compound & symmetry & case & method & result \\
\hline
Ru2PtAl3 & Cmmm & (010) facet, 12.6 Å thin film & r2SCAN & mean nearest-neighbour (NN) spacing 2.562 Å; vertical distance between the film's topmost and bottommost nuclei 10.60 Å; minimum distance between any two atoms 2.522 Å \\
CrMoCN & P3m1 & (11-20) facet, 7.0 Å thin film & r2SCAN & mean nearest-neighbour (NN) spacing 1.963 Å; vertical distance between the film's topmost and bottommost nuclei 5.652 Å; minimum distance between any two atoms 1.824 Å \\
celestine (strontium sulfate) & Pnma & (001) facet, 3.4 Å thin film & HSE06 & mean nearest-neighbour (NN) spacing 1.661 Å; vertical distance between the film's topmost and bottommost nuclei 2.656 Å; minimum distance between any two atoms 1.461 Å \\
BaCaPb & P4/nmm & (101) facet, 4.4 Å thin film & r2SCAN & mean nearest-neighbour (NN) spacing 3.354 Å; vertical distance between the film's topmost and bottommost nuclei 3.131 Å; minimum distance between any two atoms 3.245 Å \\
RhCo3Pt2 & P-3m1 & (10-10) facet, 9.2 Å thin film & r2SCAN & mean nearest-neighbour (NN) spacing 2.517 Å; vertical distance between the film's topmost and bottommost nuclei 8.400 Å; minimum distance between any two atoms 2.394 Å \\
calcium & - & slab cut parallel to the (0001) plane, ~13 Å thick, outermost Ca replaced by Sr & PBEsol & mean nearest-neighbour (NN) spacing 3.841 Å; height difference Δz between the highest and lowest atoms 9.871 Å; distance from a substituent to the closest unsubstituted atom of the slab 3.993 Å \\
V4Pt & R-3m & (10-11) facet, 7.0 Å thin film & r2SCAN & mean nearest-neighbour (NN) spacing 2.334 Å; vertical distance between the film's topmost and bottommost nuclei 5.875 Å; minimum distance between any two atoms 2.287 Å \\
BaY4In5 & P4/mmm & (101) facet, 11.1 Å thin film & r2SCAN & mean nearest-neighbour (NN) spacing 3.213 Å; vertical distance between the film's topmost and bottommost nuclei 10.16 Å; minimum distance between any two atoms 3.091 Å \\
iridium tetrafluoride & Fdd2 & (010) facet, 14.3 Å thin film & HSE06 & mean nearest-neighbour (NN) spacing 1.876 Å; vertical distance between the film's topmost and bottommost nuclei 15.98 Å; minimum distance between any two atoms 1.819 Å \\
KIrS2 & - & slab cut parallel to the (11-20) plane, ≈11-Å-thick layer with the outermost K substituted by Rb, indices in the ordered crystal's lattice basis & PBEsol & mean nearest-neighbour (NN) spacing 2.511 Å; height difference Δz between the highest and lowest atoms 10.95 Å; distance from a substituent to the closest unsubstituted atom of the slab 3.214 Å \\
RhCo2Al3 & P4/mmm & (110) surface, 4.1 Å film & PBEsol & mean nearest-neighbour (NN) spacing 2.454 Å; vertical distance between the film's topmost and bottommost nuclei 2.428 Å; minimum distance between any two atoms 2.442 Å \\
ZrHgS2 & C2/c & (100) facet, 12.4 Å thin film & PBEsol & mean nearest-neighbour (NN) spacing 2.614 Å; vertical distance between the film's topmost and bottommost nuclei 10.46 Å; minimum distance between any two atoms 2.428 Å \\
Ti2Mo3S10 & Cm & ultrathin sheet, 2 layers thick & r²SCAN+D3(BJ) & mean nearest-neighbour (NN) spacing 2.400 Å; height difference Δz between the highest and lowest atoms 9.076 Å; average layer-to-layer distance 6.004 Å \\
TaMoO4 & I4_1md & (110) facet, 9.7 Å thin film & r2SCAN & mean nearest-neighbour (NN) spacing 1.945 Å; vertical distance between the film's topmost and bottommost nuclei 9.917 Å; minimum distance between any two atoms 1.888 Å \\
Ba2InO4 & I4/mmm & (100) facet, 10.5 Å thin film & r2SCAN & mean nearest-neighbour (NN) spacing 2.262 Å; vertical distance between the film's topmost and bottommost nuclei 8.704 Å; minimum distance between any two atoms 2.098 Å \\
Ti2FeCoSb2 & R3m & (11-20) facet, 4.1 Å thin film & PBEsol & mean nearest-neighbour (NN) spacing 2.207 Å; vertical distance between the film's topmost and bottommost nuclei 2.566 Å; minimum distance between any two atoms 1.990 Å \\